B2GP-PLYP-D3(BJ)//ωB97X-D3(BJ) predicts that dissociative electron ionisation of isolated Sn(CF3) (products: Sn, CF3⁺, 2 e⁻) (remark: not checked against measurements; an atom's spin-orbit lowering may be too small) has a thermodynamic threshold energy at 0 K of 11.34 eV.

ωB97M-V//ωB97X-D3(BJ) predicts that the gas-phase dissociative ionization e⁻ + MoCl(NCMe)2 → Mo(NCMe)2 + Cl⁺ + 2 e⁻ (NCMe: acetonitrile) (remark: not checked against measurements) has a thermodynamic threshold energy at 0 K of 17.45 eV.

PBE0-D3(BJ)//ωB97X-D3(BJ) predicts that gas-phase dissociative attachment (e + Zr(CF3)Cl3 → CF3⁻ + ZrCl3) (remark: not checked against measurements) has a thermodynamic threshold energy at 0 K of 1.16 eV.

ωB97M-V//ωB97X-D3(BJ) predicts that the gas-phase dissociative electron attachment e⁻ + BCl(NH3) → BCl⁻ + NH3 (remark: not checked against measurements) has a thermodynamic threshold energy at 0 K of 0.34 eV.

CCSD(T)//ωB97X-D3(BJ) gives the gas-phase ion-pair formation e⁻ + InMe2(NHMe) → InMe2⁻ + NHMe⁺ (rearranged) + e⁻ (remark: not checked against measurements) a thermodynamic threshold energy at 0 K of 7.66 eV.

r²SCAN-D4//ωB97X-D3(BJ) gives ion-pair production in the gas phase (e + BH2F → BH2⁺ + F⁻ + e) (remark: not checked against measurements) a thermodynamic threshold energy at 0 K of 12.37 eV.

CCSD(T)//ωB97X-D3(BJ) predicts that the electron-attachment-induced cleavage of vapor-phase RuO(OH)2 into neutral Ru(OH)2 and the atomic oxygen anion (remark: not checked against measurements; some of this molecule's thresholds have a large triples correction; a ground state's spin is unsure) has a thermodynamic threshold energy at 0 K of 3.32 eV.

CCSD(T)//ωB97X-D3(BJ) predicts that ion-pair production in the gas phase (e + SiHClBr2 → SiClBr2⁺ + H⁻ + e) (remark: not checked against measurements) has a thermodynamic threshold energy at 0 K of 10.75 eV.

ωB97M-V//ωB97X-D3(BJ) gives the gas-phase ion-pair formation e⁻ + HfCp2Me → HfCp2⁺ + CH3⁻ + e⁻ (remark: not checked against measurements) a thermodynamic threshold energy at 0 K of 8.48 eV.

ωB97M-V//ωB97X-D3(BJ) gives the gas-phase dissociative ionization e⁻ + HN3 → N2 + NH⁺ + 2 e⁻ (parent molecule: hydrazoic acid) (remark: a ground state's spin is unsure) a thermodynamic threshold energy at 0 K of 14.06 eV.

B2GP-PLYP-D3(BJ)//ωB97X-D3(BJ) predicts that the gas-phase dissociative ionization e⁻ + ZnMe2(NHMe2) → ZnMe2⁺ + HNMe2 + 2 e⁻ (remark: not checked against measurements) has a thermodynamic threshold energy at 0 K of 9.31 eV.

PBE0-D3(BJ)//ωB97X-D3(BJ) gives the process SnCl3(NSi2H6)(g) + e⁻ → SnCl3(g) + NSi2H6⁺(g, rearranged) + 2e⁻ (remark: not checked against measurements) a thermodynamic threshold energy at 0 K of 9.02 eV.

B2GP-PLYP-D3(BJ)//ωB97X-D3(BJ) predicts that the electron-attachment-induced cleavage of vapor-phase SeOBr2 into neutral SeOBr and the atomic bromine anion (remark: not checked against measurements) has a thermodynamic threshold energy at 0 K of -1.54 eV.

ωB97M-V//ωB97X-D3(BJ) gives the gas-phase reaction e + C5F12 → CF3CF2CF2CF2CF2 + F⁺ + 2e (parent molecule: perfluoropentane) a thermodynamic threshold energy at 0 K of 22.74 eV.

B2GP-PLYP-D3(BJ)//ωB97X-D3(BJ) predicts that MoO2Cl(OH2)⁺ formation from gas-phase MoO2Cl2(OH2) (e⁻ + MoO2Cl2(OH2) → MoO2Cl(OH2)⁺ + Cl + 2e⁻) (remark: not checked against measurements) has a thermodynamic threshold energy at 0 K of 11.26 eV.

r²SCAN-D4//ωB97X-D3(BJ) gives the gas-phase dissociative electron attachment e⁻ + SnMe2I → SnMe2⁻ + I (remark: not checked against measurements) a thermodynamic threshold energy at 0 K of 1.14 eV.

CCSD(T)//ωB97X-D3(BJ) predicts that the electron-attachment-induced cleavage of vapor-phase InCl2Br into neutral InCl2 and the atomic bromine anion (remark: not checked against measurements) has a thermodynamic threshold energy at 0 K of -0.07 eV.

CCSD(T)//ωB97X-D3(BJ) predicts that the gas-phase dissociative electron attachment e⁻ + GaCpMe → GaCp + CH3⁻ (remark: not checked against measurements) has a thermodynamic threshold energy at 0 K of 0.19 eV.

B2GP-PLYP-D3(BJ)//ωB97X-D3(BJ) gives the gas-phase reaction e + RhF(CO)3 → Rh(CO)3 + F⁺ + 2e (remark: not checked against measurements) a thermodynamic threshold energy at 0 K of 21.56 eV.

ωB97M-V//ωB97X-D3(BJ) gives the gas-phase dissociative ionization e⁻ + Sn(allyl)Cl3 → SnCl3⁺ + allyl + 2 e⁻ (remark: not checked against measurements) a thermodynamic threshold energy at 0 K of 10.91 eV.

B2GP-PLYP-D3(BJ)//ωB97X-D3(BJ) gives the gas-phase dissociative ionization e⁻ + InMe(NMe2)2 → In(NMe2)2 + CH3⁺ + 2 e⁻ (remark: not checked against measurements) a thermodynamic threshold energy at 0 K of 12.36 eV.

r²SCAN-D4//ωB97X-D3(BJ) predicts that dissociative electron ionisation of isolated Ir(NO) (products: Ir, NO⁺, 2 e⁻) (remark: not checked against measurements; includes a large, rough spin-orbit shift) has a thermodynamic threshold energy at 0 K of 12.77 eV.

B2GP-PLYP-D3(BJ)//ωB97X-D3(BJ) predicts that the gas-phase dissociative electron attachment e⁻ + ZnEt(CF3) → Zn(CF3)⁻ + C2H5 (remark: not checked against measurements) has a thermodynamic threshold energy at 0 K of 1.12 eV.

r²SCAN-D4//ωB97X-D3(BJ) gives the gas-phase dissociative electron attachment e⁻ + AsH2(OH) → AsH2 + OH⁻ (remark: not checked against measurements) a thermodynamic threshold energy at 0 K of 1.51 eV.